Calculated properties

[DFT-r2SCAN] Co at the Ir(111)/TaN(0001) coincidence interface with N-terminated WC-type TaN, one solute atom per 1.02 nm², matched at 16:13 surface cells, rotated by 13.9°, TaN strained by 2.7% and 2.7% (remark: not checked against measurements; an idealized interface, with no sites tried inside the TaN): segregation energy at the most stable site, relative to a substitutional site in bulk Ir (negative = favorable segregation) = -0.58 eV
[DFT-PBEsol] Ag at the Σ7 (321)[-111] symmetric tilt grain boundary in fcc Ir, one solute atom per 0.83 nm² (remark: the same calculation in r2SCAN missed its lab check): segregation energy at the most stable site, relative to a substitutional site in bulk Ir (negative = favorable segregation) = -0.40 eV
[DFT-r2SCAN] P at the coherent interface of Ir(111) with Ru(0001), substituting for Ir 1.1 Å from the interface plane, one solute atom per 0.77 nm², matched at 1:1 surface cells, rotated by 0°, Ru strained by 0.5% and 0.5% (remark: not checked against measurements; an idealized interface, with no sites tried inside the Ru): solute segregation energy, referenced to a substitutional site in bulk Ir (negative values favour segregation) = -0.05 eV
[DFT-r2SCAN] manganese at the coincidence interface of iridium (111) with silicon-terminated 3C-SiC(111), substituting on the most compressed Ir site, one solute atom per 0.77 nm², matched at 4:3 surface cells, rotated by 30°, SiC strained by 1.9% and 1.9% (remark: not checked against measurements; an idealized interface, with no sites tried inside the SiC): solute segregation energy, referenced to a substitutional site in bulk Ir (negative values favour segregation) = -0.04 eV
[RPBE] Ir(111)/bcc Ta(110) CSL heterointerface containing Cu, one solute atom per 0.77 nm², matched at 6:5 surface cells, rotated by 19.5°, Ta strained by 0.8% and -1.3% (remark: not checked against measurements; an idealized interface, with no sites tried inside the Ta): segregation energy at the most stable site, relative to a substitutional site in bulk Ir (negative = favorable segregation) = -0.19 eV
[DFT-r2SCAN] Sn at the Ir/SiO2 coincidence phase boundary, (111) plane of Ir against the O-terminated (0001) plane of α-quartz SiO2, substituting on the most open Ir site, one solute atom per 0.83 nm², matched at 13:4 surface cells, rotated by 13.9°, SiO2 strained by -0.4% and -0.4% (remark: not checked against measurements; an idealized interface, with no sites tried inside the SiO2; the partner has distorted): solute segregation energy, referenced to a substitutional site in bulk Ir (negative values favour segregation) = -1.89 eV